{"compound": "HfZrO4", "space_group": "Pc", "system": "C on O's site next to Sc on Hf's site, polar orthorhombic phase, Hf and Zr in alternate (001) planes, charge +2, spin 1/2, on the O site with 1 Hf and 2 Zr at a mean 2.11 Å, about C1 symmetry, nucleus: Zr with 7 O at 2.09 to 2.26 Å, 3.21 Å from the atom with the most spin", "method": "DD-PBE0 on HSE06 geometries", "remark": "the sign means little, as η is near 1", "e²qQ/h (⁹¹Zr) [MHz]": 20.9}
{"compound": "GaN:Zr (P63mc, [Zr] = 2.7×10²¹ cm⁻³, 6.25% of Ga sites)", "system": "periodically doped with neutral impurities, r2SCAN cell parameters from before doping, excluding SOC", "method": "TASK on r²SCAN geometries", "remark": "not checked against measurements; dopant states pin the Fermi level, so the carrier count is an estimate", "spectral weight kept by the unfolded band (conduction band, at the level that 0.5 electrons per dopant would reach) [%]": 81, "share of the band on Zr (conduction band, at the level that 0.5 electrons per dopant would reach) [%]": 6.7, "share of the band on the replaced atom before doping (conduction band, at the level that 0.5 electrons per dopant would reach) [%]": 2.3}
{"compound": "Tm-doped polar orthorhombic ZrO₂ (Pca2₁) with Tm on 6.25% of cation sites and charge-compensating vacancies on 1.56% of O sites", "system": "unstressed, a single quasi-random Zr₃₀Tm₂O₆₃ supercell, uniform P reversal in which polar and spacer layers trade places", "method": "DFT-LDA", "remark": "the same calculation in r2SCAN+rVV10 missed its lab check; real films switch at far lower fields", "Ec,int from the path's maximum slope, forward direction [MV/cm]": 9.3, "homogeneous-switching coercive field from the path's steepest slope, backward [MV/cm]": 7.5}
{"compound": "amorphous In-Zn-O with In:Zn = 1:3", "system": "O atom (neighbours Zn at 1.93 Å (which has 4 O), Zn at 1.97 Å (4 O), Zn at 1.98 Å (4 O), Zn at 2.40 Å (4 O); 2.7 Å from the defect) at an O vacancy holding one H (charge +1; as H on metal; the missing O was bonded to 4 Zn; nearest metals Zn at 1.9 Å, Zn at 2.0 Å, Zn at 2.0 Å, Zn at 3.0 Å and Zn at 3.5 Å)", "method": "HSE06 ΔSCF on r²SCAN geometries", "remark": "not checked against measurements; a learned potential made the glass; without the cell's charged background, about 0.2 eV higher per unit of positive charge", "O 1s chemical shift in binding energy, referenced to the average of all O sites in the defect-free film [eV]": 0.16}
{"compound": "protonolysis reaction Ir(OH)₂F₄(g) + H₂O(g) → Ir(OH)₃F₃(g) + HF(g)", "method": "PW6B95-D3(BJ)//ωB97X-D3(BJ)", "remark": "the same calculation in ωB97M-V missed its lab check on activation energies; strong spin-orbit coupling is left out", "quartet-path enthalpy barrier at 298 K measured from the separated reactants [kJ mol⁻¹]": 143.0}
{"compound": "NaCl-type CaO with 8 Sr substituted for Ca per 16 formula units", "system": "monodomain at 0 K and constant strain, one unstressed quasi-random configuration, SG P1, pseudocubic lattice parameters a ≤ b ≤ c", "method": "DFT-LDA", "remark": "the same calculation in r2SCAN+rVV10 missed its lab check", "mean static relative permittivity": 21.0, "static dielectric constant along a": 21.8, "static permittivity εb": 20.6, "static dielectric constant along c": 20.7}
{"compound": "α-cristobalite SiO₂(101) surface with 4.9 single silanol groups per nm²", "system": "band of the O-H stretch of weakly hydrogen-bonded OH bonded to Si (one mode per cell) at the reacting site after the step O-H* + Hf(MeCp)2Me(OMe) → O-Hf(MeCp)Me(OMe)* + MeCpH, 1.6 nm² supercell", "method": "r²SCAN+rVV10", "remark": "such values missed their lab check in r2SCAN+rVV10; the product may have lower forms; rough for a hydrogen-bonded group", "anharmonicity-corrected wavenumber (Morse model) [cm⁻¹]": 3540}
{"compound": "H-capped Si(110) (every first-layer Si bearing a single H)", "system": "ordered monolayer of the alkene C20H40 (Si-H* + R-CH=CH2 → Si-CH2CH2R*, R = octadecyl), coverage 3.19 molecules nm⁻², 2 per surface cell", "method": "optB88-vdW on rev-vdW-DF2 geometries", "remark": "not checked against measurements", "grafting energy per molecule from the vapour onto the ungrafted surface (favourable when negative) [eV]": -3.44}
{"compound": "the reaction RhCl(CO)2* → RhCl(CO)* + CO* on Si-terminated MnP-type RhSi(011) (axes b < a < c) precovered with 7.6 CH3 per nm²", "system": "1.58 nm² cell", "method": "harmonic transition-state theory on r²SCAN+rVV10//rev-vdW-DF2", "remark": "the same calculation in rev-vdW-DF2 missed its lab check on clean surfaces' barriers; the surface itself rearranges; the layer rearranges into a higher form than its reference, and a lower one may exist; the search may have missed a lower arrangement of the layer; the barrier may be far too high, as the top wasn't joined to the reactant; no saddle, as the path falls straight to the products; may be too fast, as any rise to the separated fragments isn't counted", "log10 k_fwd (s⁻¹) at 200 °C": 8.0, "log10 k_fwd (s⁻¹) at 300 °C": 8.9, "log10 k_fwd (s⁻¹) at 400 °C": 9.6}
{"compound": "protonolysis reaction Pt(CH₂CHCH₂)₂(g) + HBr(g) → Pt(CH₂CHCH₂)Br(g) + CH₃CHCH₂(g)", "method": "r²SCAN-D4//ωB97X-D3(BJ)", "remark": "the same calculation in ωB97M-V missed its lab check on activation energies", "enthalpy barrier at 298 K with respect to the free reactants on the singlet potential energy surface [kJ mol⁻¹]": 38.5}
{"compound": "CHF₃ on aminated m-HfO₂(001) with 3.8 nm⁻² of bridging NH₂ and 3.8 nm⁻² of bridging OH", "system": "molecular adsorption, coverage 0.95 nm⁻²", "method": "RPBE-D3//r²SCAN+rVV10", "remark": "not checked against measurements; the surface is metastable, as it has a lower form", "Ead (negative values indicate attraction to the surface) [eV]": -0.29}
{"compound": "MoP", "space_group": "P-6m2", "system": "Cd_P", "method": "optB86b-vdW on r²SCAN geometries", "remark": "not checked against measurements", "Cd impurity formation energy, referenced to bulk Cd and bulk P [eV]": 3.83}
{"compound": "amorphous In-Zn-O with In:Zn = 1:5", "system": "O atom (bonded to 4 Zn; 3.08 Å from the defect) at an O vacancy (charge 0; the missing O was bonded to 4 Zn; nearest metals Zn at 1.7 Å, Zn at 1.8 Å, Zn at 1.9 Å, Zn at 2.1 Å and Zn at 3.2 Å)", "method": "LAK on r²SCAN geometries", "remark": "such values missed their lab check; a learned potential made the glass; it may ionize in a larger cell", "C_Q(¹⁷O) [MHz]": 3.03}
{"compound": "m-ZrO₂", "system": "S_O, 4e site, 3 Zr + 1 O neighbors, mean distance 2.21 Å", "method": "G₀W₀@r²SCAN + r²SCAN relaxation energies", "remark": "an unsure finite-size correction; the host's gap may be too narrow; not converged with the cell's size; not checked against measurements", "(4+/6+) level relative to the valence band maximum [eV]": 1.06}
{"compound": "CdMg₃Te₄", "space_group": "P-43m", "system": "Ag_Cd, alloy with an ordered atomic arrangement", "method": "r²SCAN+rVV10", "distance between Ag and its nearest neighbor Te in the 0 charge state [Å]": 2.76, "Δr(Ag) from the lattice site, q = 0 [Å]": 0.06}
{"compound": "amorphous In-Ga-Zn oxide (In:Ga:Zn = 1:1:4)", "system": "Zn atom (bonded to 4 O; 2.86 Å from the defect) at an O vacancy with one H 4.2 Å away (charge -1; as H on metal; the missing O was bonded to 4 Zn; the metals nearest to the vacant site are Zn at 1.5 Å, Zn at 1.7 Å, In at 2.1 Å, Zn at 2.7 Å and Zn at 3.3 Å)", "method": "HSE06 on r²SCAN geometries", "remark": "such values missed their lab check; a learned potential made the glass; it may ionize in a larger cell; metals trap two of the electrons, and in HSE06 such forms are almost never as stable as charge +1; the sign means little, as η is near 1", "⁶⁷Zn C_Q [MHz]": 24.4}
{"compound": "first intermediate in the aqueous cleavage of the Si-As bond of SiH2(OH)-AsH2 (a cluster model of arsenic-doped silicon) by OH⁻ with N(CH3)4⁺", "system": "3 further explicit waters, etchant at 1 mol/L, its parts already together, associative path; at this point: adduct", "method": "B3LYP-D4/C-PCM", "internuclear distance of the scissile Si–As bond to the leaving group [Å]": 2.694}
{"compound": "β-Si3N4(0001) with 6.0 F and 6.0 NH per nm²", "system": "etch step (*N)2SiF2 + COF2(g) → (*N)SiF3 + *N(COF) (COF2 breaking the Si-N back bond; once the site has reacted with 1 HF; the site also has a dative bond to *NH2), 1.50 nm² cell", "method": "transition-state theory on rev-vdW-DF2//r²SCAN+rVV10", "remark": "r2SCAN+rVV10 missed its lab check on barriers", "log10 of the elementary-step rate per free surface site in s⁻¹ from the gas at p = 1 Torr and T = 25 °C": -19.1, "log10 of the elementary-step rate per free surface site in s⁻¹ from the gas at p = 1 Torr and T = 250 °C": -11.0, "log10 of the elementary-step rate per free surface site in s⁻¹ from the gas at p = 1 Torr and T = 600 °C": -6.4, "log10(k/s⁻¹) for barrier crossing from the adsorbed state at 25 °C": -11.2, "log10(k/s⁻¹) for barrier crossing from the adsorbed state at 250 °C": -2.0}
{"compound": "A-type La₂O₃", "system": "(V_La–Hf_La) defect complex, q = -3, S = 1/2, approximately C1 symmetry", "method": "HSE06 hybrid DFT", "remark": "not fully relaxed; probably depends on the cell's size", "combined contribution of all hafnium atoms to the net spin magnetisation [electrons]": 0.01, "combined contribution of all lanthanum atoms to the net spin magnetisation [electrons]": 0.51, "combined contribution of all oxygen atoms to the net spin magnetisation [electrons]": 0.48}
{"compound": "[Ir(H₂O)₆]³⁺ + C₂H₃O₂⁻ ⇌ [Ir(C₂H₃O₂)(H₂O)₅]²⁺ + H₂O in water", "system": "ligand, in any protonation state: acetate", "method": "r²SCAN-D4/SMD//B3LYP-D4 with no outer waters", "remark": "the same calculation in ωB97M-V/SMD missed its lab check; the method's mean absolute error on like measurements is 10.1 log units", "log10 of the stability constant at 25 °C": 19.0}
{"compound": "diamond (C)", "system": "(N_C–N_C) defect complex, charge +1, spin 1/2, about D3d symmetry, nucleus: C with 4 C at 1.54 Å, 4.85 Å from the atom with the most spin, mean of 6 alike", "method": "r²SCAN on HSE06 geometries", "remark": "in a test radical the isotropic part was over 25% off the all-electron value", "¹³C isotropic hyperfine parameter a_iso [MHz]": 1.80, "axial component b of the carbon-13 hyperfine tensor (A∥ = a + 2b) [MHz]": 0.20}
{"compound": "CH₃NCH₂CH(CH₃)O* → CH₃CHCH₂NCH₃* + O* step on the (101) face of Al/Cu-terminated θ-CuAl₂", "method": "rev-vdW-DF2", "remark": "this method missed its lab check", "energy barrier for the surface reaction from the adsorbed initial state [eV]": 0.90}
{"compound": "Co interstitial in a-La₂Hf₂O₇", "system": "in charge state 0, mean value across supercells", "method": "r2SCAN meta-GGA", "remark": "a learned potential made the glass", "QTAIM charge of Co at the start of migration [e]": 0.22, "M_tot at the migration IS [μ_B]": 1, "shortest interatomic distance to Co in the initial state of migration [Å]": 1.79, "deformation energy of the glass, initial site of the hop [eV]": 0.58}
{"compound": "elementary step Al(CH₃)₂Cl₂* + RuCl(CO)₃* → Ru(CH₃)Cl(CO)₃* + Al(CH₃)Cl₂* on Al/Ru-terminated RuAl(110)", "method": "RPBE//rev-vdW-DF2", "remark": "a bond is so stretched that an adsorbate may be little more than its pieces; the barrier may be far too high, as the path may not begin at the reactant's lowest pose; the path may not begin at the reactant's pose", "activation energy relative to the separately adsorbed reactants [eV]": 1.83}
{"compound": "W(110) with 0.5 ML O in threefold hollows, (2×1)", "system": "recoil ejection of O from the surface, kicked atom O, the highest in the slab, with 3 O-W bonds to the surface, launched at 25° to the outward surface normal, azimuth random among open directions, cell area 1.13 nm², 0 K", "method": "r²SCAN molecular dynamics", "remark": "not checked against measurements", "residual outward Ek of escaped O (est., E_recoil = 8.207 eV) [eV]": 0.19, "residual outward Ek of escaped O (est., E_recoil = 8.779 eV) [eV]": 0.62, "residual outward Ek of escaped O (est., E_recoil = 11.75 eV) [eV]": 3.02}
{"compound": "pristine Rh(111)", "system": "surface Rh atom (bonded to 9 Rh, and to I of the adsorbate; 0.1 Å above the adsorbate-free surface's top heavy atom; one of 3 alike) beside intact adsorbed HI, θ = 1.01 nm⁻²", "method": "r²SCAN+rVV10", "remark": "at best metastable, as a reacted form is lower", "minimum Rh–Rh bond length [Å]": 2.65, "upper end of the Rh–Rh bond-length range [Å]": 2.76, "Rh–I bond length to the adsorbate [Å]": 2.63}
{"compound": "hydrogen interstitial near the interface between orthorhombic HfO₂(100) and amorphous SiO₂", "system": "4.0 Å on the HfO₂ (orthorhombic) side of interface 2, bonded to 1 oxygen at charge +1 but to 3 hafnium at charge -2", "method": "TASK", "remark": "one site in one model; the H stays a proton, with its electrons on the stack's own atoms; the same calculation in HSE06 missed its lab check", "effective correlation energy U_eff at charge state 0 [eV]": -3.28}
{"compound": "h-BN", "system": "(B_N–B_N) defect complex, at the measured lattice, charge +1, spin 1/2, about Cs symmetry, nucleus: B with 4 B at 1.56 to 1.81 Å, part of the defect and with the most spin, mean of 2 alike", "method": "PBEsol on HSE06 geometries", "isotropic ¹¹B hyperfine coupling constant [MHz]": 10.1, "axial part b of the boron-11 hyperfine tensor (where A∥ = a + 2b) [MHz]": 11.8, "boron-11 quadrupole coupling constant (QCC) [MHz]": 4.03, "Voronoi spin population of the atom [electrons]": 0.201}
{"compound": "aqueous Ge-O scission with OH⁻ as the etching species (Ge(OGeH₃)₂(OH)-OGeH₃ cluster for GeO₂)", "system": "extra explicit waters: 3, etchant: 1 M, mechanism: associative", "method": "ωB97M-V/C-PCM//B3LYP-D4", "remark": "this method missed its lab check", "G(reactant complex) − G(separated reactants) at 25 °C [kJ mol⁻¹]": -11.7, "G(TS1) − ΣG(isolated reactants) at 25 °C (Ge–O bond formation and 2 H transfers) [kJ mol⁻¹]": 18.4, "G_rel of the intermediate (adduct, 25 °C, separated reactants as reference) [kJ mol⁻¹]": -21.2, "ΔG_TS2 relative to the free reactants (Ge-O breaking, T = 25 °C) [kJ mol⁻¹]": 14.2, "Gibbs energy ΔG of the post-reactive complex relative to the reactants at infinite separation (25 °C) [kJ mol⁻¹]": -6.4}
{"compound": "4H-SiC(0001), with one OH on each top Si atom", "system": "ordered monolayer of the silanetriol C11H26O3Si (O-H* + R-Si(OH)3 → O-Si(OH)2R* + H2O, R = undecyl), 4.88 molecules per nm², 2 per cell", "method": "rev-vdW-DF2", "remark": "this kind of calculation missed its lab check; on the hexagonally stacked one of this polytype's two terraces; such changes were mostly too negative; the silanes aren't cross-linked; the uncoated slab has two close forms, which differ in work function", "work function shift ΔΦ on coating (vacuum-level step, excluding band bending) [eV]": 0.64}
{"compound": "pristine Ir(111)", "system": "surface Ir atom (bonded to 9 Ir, and to O of the adsorbate; level with the adsorbate-free surface's top heavy atom; one of 2 alike) beside the adsorbed product of the step Cu(acac)2 → Cu(acac)* + acac*, θ = 0.98 nm⁻²", "method": "PBEsol ΔSCF on r²SCAN+rVV10 geometries", "remark": "its lab check passed, but had no case like this; the product may have lower forms", "Ir 4f7/2 BE (vs. EF, one-point calibration to experiment) [eV]": 60.66, "ΔEB(Ir 4f7/2) relative to the substrate line [eV]": -0.15}
{"compound": "fourth intermediate in the aqueous cleavage of the Si-N bond of Si(NH2)2(OH)-NHSiH3 (a cluster model of silicon nitride) by HF", "system": "2 further explicit waters, etchant at 1 mol/L, associative path; at this point: adduct", "method": "ωB97M-V/SMD//B3LYP-D4", "Wiberg index of the scissile Si–N bond to the leaving group": 0.64, "IAO atomic charge at the Si centre [e]": 1.81, "partial charge on the leaving nitrogen from intrinsic atomic orbital analysis [e]": -1.20, "Wiberg index of the Si–F bond just formed": 0.47}